[optPBE-vdW] SrCo2Ge2 (I4/mmm), on the lattice of SrRu2Ge2: magnetic moment = 0.22 Bohr magnetons per atom
[r²SCAN+D3(BJ)] CdI2-type VTe₂, +2.25% [11̄00]/[112̄0] shear strain: DOS within ~0.2 eV of E_F = 0.508 states/eV per atom, ⟨v_F⟩ = 3.169 10⁵ m/s, spin polarisation of the electronic states near the Fermi level = 59.84 %, maximum local spin moment = 1.635 μ_B, E_strain = -6.585 meV per atom, shear stress = -0.756 GPa
[BEEF-vdW] TaNb3C2N2 (P3m1): DOS within ~0.2 eV of E_F = 0.532 states/eV per atom
[GGA-PBEsol] LiGaS2 (I-42d): K_0 = 47 GPa
[rigid-ion Morse (force field)] rhombohedral NiSiO₃ (R3̄, no. 148), under uniaxial strain of -1.5% in the [0001] direction (remark: without LO-TO splitting): ω_max(Γ) = 939 cm⁻¹
[PBEsol+D3(BJ)] LiICl2 (P63/mmc): E_f = -1.21 eV per atom
[GGA-PBEsol] YAlO3 (P21/m): electron effective mass m* = 0.46 m0
[r²SCAN+D3(BJ)] PbBrI (R-3m), at 3 GPa: average volume per atom = 34.4 A^3/atom